DFT results

Within r²SCAN molecular dynamics, a lattice Sb atom given an initial recoil energy in GaSb in F-43m (E_PKA = 15.7 eV, one run, T = 0 K, 144 atoms, CN = 4 (Ga), initial velocity ≈3° off [110] and 33° off the PKA→bonded neighbor vector, impact parameter b = 0.2 Å to Sb 4.3 Å ahead) is found to have a time of the highest potential energy of 227.3 fs, a distance of the struck atom from its site (at the highest potential energy) of 3.04 Å, a closest Ga-Ga approach in the cell of 2.38 Å, a closest Ga-Sb approach in the cell of 2.02 Å and a closest Sb-Sb approach in the cell of 2.39 Å.